Computed values

At the r2SCAN meta-GGA level, KBrO4 (space group Pnma) shows a NN Br–O separation of 1.62 Å and a NN K–O separation of 2.77 Å.
At the r2SCAN meta-GGA level, triclinic BaCu2SiSeS3 (space group #1) shows a NN Si–S separation of 2.13 Å, a NN Cu–S separation of 2.22 Å, a NN Si–Se separation of 2.28 Å and a NN Ba–S separation of 3.22 Å.
At the r2SCAN meta-GGA level, monoclinic Zr2Ti3Co2 (space group #12) shows a NN Ti–Co separation of 2.35 Å and a NN Zr–Co separation of 2.86 Å.
At the r2SCAN meta-GGA level, orthorhombic SrPdGa2Ge (space group #63) shows a NN Pd–Ga separation of 2.55 Å, a NN Pd–Ge separation of 2.55 Å and a NN Sr–Ge separation of 3.18 Å.
At the r2SCAN meta-GGA level, monoclinic Sc2Hf3ZrN6 (space group #12) shows a NN Hf–N separation of 2.22 Å, a NN Sc–N separation of 2.26 Å and a NN Zr–N separation of 2.29 Å.
According to r2SCAN meta-GGA, tetragonal LaNbRu (space group #129) has a NN Nb–Ru separation of 2.58 Å and a NN La–Ru separation of 3.01 Å.
At the r2SCAN+rVV10 level, rhombohedral LaCu3Te3 (space group #148) shows a NN Cu–Te separation of 2.58 Å and a NN La–Te separation of 3.18 Å.
According to r2SCAN meta-GGA, hexagonal SrMg3Pd2 (space group #191) has a NN Mg–Pd separation of 2.73 Å and a NN Sr–Pd separation of 3.47 Å.
At the r2SCAN meta-GGA level, tetragonal Y2TiRh4P3 (space group #115) shows a NN Rh–P separation of 2.32 Å, a NN Ti–Rh separation of 2.47 Å and a NN Y–P separation of 2.96 Å.
At the r2SCAN meta-GGA level, orthorhombic GdIrGe (space group #62) shows a NN Ir–Ge separation of 2.54 Å and a NN Gd–Ge separation of 3.01 Å.
According to r2SCAN+U, tetragonal Sr3Fe2RuO9 (space group #123) has a NN Fe–O separation of 1.93 Å, a NN Ru–O separation of 1.93 Å and a NN Sr–O separation of 2.64 Å.
According to r2SCAN meta-GGA, orthorhombic ScGe2 (scandium digermanide) (space group #63) has a closest Ge–Ge contact distance of 2.53 Å and a NN Sc–Ge separation of 2.80 Å.